Calculated properties

Within r2SCAN+U, SrCoSeO₆ (space group C2) is found to have an energy separation between the spin-up and spin-down valence band maxima of 0.14 eV and an opposite-spin CBM relative to the overall CBM of 0.32 eV.